Calculated properties

hexagonal Sr3PdSn3Bi2 [No. 189]
functional: MACE-MPA-0 (machine-learned potential)
min. optical phonon freq. at Γ (imag. as negative): 29.20 cm^-1

BaMn2PAs [I4mm]
functional: MACE-MPA-0 (machine-learned potential)
min. optical phonon freq. at Γ (imag. as negative): 97.78 cm^-1

rhombohedral Co4NiCu2 [No. 166]
functional: EAM (force field)
min. optical phonon freq. at Γ (imag. as negative): 55.03 cm^-1

tetragonal Pt4PdAu [No. 123]
functional: PBEsol
min. optical phonon freq. at Γ (imag. as negative): 49.07 cm^-1